Calculations on the band of the Si-H stretch of SiH bonded to three Si (the lower in wavenumber of 2 such; one mode per cell) at the reacting site after the step Si-H* + Hf(NEt2)4 → Si-Hf(NEt2)3* + HNEt2 on Si(100)-(2×1):H with one H bonded to each Si of every dimer (1.2 nm² cell) with PBEsol (remark: the product may have lower forms) yield a d_avg of the bonds involved in the stretching mode of 1.511 Å.

With r2SCAN+rVV10, we obtain for the band of the antisymmetric N-H stretch of hydrogen-bonded NH2 bonded to Si (one mode per cell) at the reacting site before the step N-H* + SiMe3(NMe2) → N-SiMe3* + HNMe2 on a-Si3N4 with NH2 and NH surface densities of 4.3 and 4.3 nm⁻² (1.2 nm² cell) (remark: one small patch, and a learned potential made the glass) a d_avg of the bonds involved in the stretching mode of 1.007 Å, a longitudinal Cartesian force constant between the bonded atoms of 43.2 eV/Å² and a H···N hydrogen-bond length of 2.13 Å.

With r2SCAN+rVV10, we obtain for the band of the antisymmetric N-H stretch of NH2 bonded to Hf (one mode per cell) at the reacting site after the step O-HfBr3* + NH3 → O-HfBr2(NH2)* + HBr (earlier: HfBr4 binds at O-H and loses Br as HBr) on α-cristobalite SiO2(101) surface with 4.9 single silanol groups per nm² (1.6 nm² cell) (remark: the product may have lower forms) a d_avg of the bonds involved in the stretching mode of 1.015 Å and a longitudinal Cartesian force constant between the bonded atoms of 41.2 eV/Å².

With r2SCAN+rVV10, we obtain for the band of the Hf-O stretch of OH bonded to Ga and Hf (mixed with the Ga-O stretch of OH bonded to Ga and Hf; one mode per cell) at the reacting site after the step O-H* + GaEt3 → O-GaEt2* + C2H6 on hydroxylated monoclinic HfO2(-111), with 2.3 terminal OH and 2.3 bridging OH per nm² (1.3 nm² cell) (remark: the product may have lower forms) a d_avg of the bonds involved in the stretching mode of 2.130 Å and a longitudinal Cartesian force constant between the bonded atoms of 7.1 eV/Å².

With r2SCAN+rVV10, we obtain for the band of the O-H stretch of hydrogen-bonded OH bonded to two Al and Zn (the higher in wavenumber of 2 such; one mode per cell) at the reacting site after the step O-SiMe3* + ZnEt2 → O-ZnEt* + SiMe3Et (earlier: SiMe3(NMe2) binds at O-H and loses NMe2 as HNMe2) on hydroxylated α-Al2O3(0001), with 15.3 bridging OH per nm² (1.4 nm² cell) (remark: the product may have lower forms) a d_avg of the bonds involved in the stretching mode of 0.970 Å, a longitudinal Cartesian force constant between the bonded atoms of 44.2 eV/Å² and a H···O hydrogen-bond length of 1.86 Å.

With r2SCAN+rVV10, we obtain for the band of the symmetric C-H stretch of CH3 bonded to O (one mode per cell) at the reacting site before the step OMe* → H2C=O* + H* (earlier: OMe is adsorbed alone) on bare Ru(0001) (1.0 nm² cell) a d_avg of the bonds involved in the stretching mode of 1.093 Å and a longitudinal Cartesian force constant between the bonded atoms of 30.0 eV/Å².

Calculations on the band of the C-C stretch of CH3 bonded to C (mixed with the wag of SiH2 bonded to N and O; the lower in wavenumber of 2 such; 2 modes per cell) at the reacting site before the step O-H* + O-SiH2(NEt2)* → (O)2SiH2* + HNEt2 (earlier: SiH2(NEt2)2 binds at O-H and loses NEt2 as HNEt2) on a-InGaZnO4 surface at a coverage of 6.9 OH/nm² (1.2 nm² cell) with PBEsol (remark: one small patch, and a learned potential made the glass) yield a d_avg of the bonds involved in the stretching mode of 1.519 Å.

Calculations on the band of the antisymmetric C-H stretch of CH3 bonded to N (the highest in wavenumber of 3 such; 3 modes per cell) at the reacting site after the step Si-H* + Hf(NMe2)4 → Si-Hf(NMe2)3* + HNMe2 on 4H-SiC(0001), with one H on each top Si atom (1.0 nm² cell) with PBEsol (remark: the product may have lower forms) yield a d_avg of the bonds involved in the stretching mode of 1.102 Å.

With PBEsol, we obtain for the band of the Si-F stretch of F bonded to Si (one mode per cell) at the reacting site before the step F* + SiF3* → SiF4 (earlier: SiF4 dissociates at its bond to F) on bare Mo(110) surface (1.1 nm² cell) a d_avg of the bonds involved in the stretching mode of 1.599 Å.

With r2SCAN+rVV10, we obtain for the band of the symmetric La-F stretch of F bonded to two La (mixed with the antisymmetric La-F stretch of F bonded to four La; antisymmetric La-F stretch of F bonded to three La; one mode per cell) on fluorinated hexagonal La2O3(0001), with 15.0 F per nm² (1.2 nm² cell) (remark: one of several forms of this termination) a d_avg of the bonds involved in the stretching mode of 2.321 Å and a longitudinal Cartesian force constant between the bonded atoms of 5.3 eV/Å².

Calculations on the band of the Ge-H stretch of GeH bonded to three Si (one mode per cell) at the reacting site before the step O-H* + SiMe3(NMe2) → O-SiMe3* + HNMe2 on Si0.5Ge0.5(100) surface with OH on the dimer Si and H on the dimer Ge, in a zigzag pattern along each row (1.2 nm² cell) with rev-vdW-DF2 (remark: one random arrangement of the alloy) yield a d_avg of the bonds involved in the stretching mode of 1.558 Å.

Calculations on the band of the Si-Cl stretch of Cl bonded to Si (one mode per cell) at the reacting site before the step Cl* + H* → HCl(g) (at the two atoms of one dimer (Si-Cl and Si-H)) on otherwise clean Si0.75Ge0.25(001)-2×1 (2.4 nm² cell) with rev-vdW-DF2 yield a d_avg of the bonds involved in the stretching mode of 2.100 Å.